Si: the Si(001) surface with 1 Cl and 2 Ge added, structure 68d152 | PBEsol | ΔE vs. initial structure: -1.07 eV